Computed values

compound & case & functional & remark & bond length Co-H [Å] & shortest bond length Co-Co [Å] & longest bond length Co-Co [Å] & bond length Co-S (to the adsorbate) [Å] \\
\hline
clean Co(0001) surface & surface Co atom (bonded to H and 9 Co, and to S of the adsorbate; 0.2 Å above the adsorbate-free surface's top heavy atom) beside reacted MeSH (split into CH3S (on Co) and H (on Co)), surface coverage 1.19 nm⁻² & r2SCAN+rVV10 & other products may be lower & 1.74 & 2.46 & 2.52 & 2.22 \\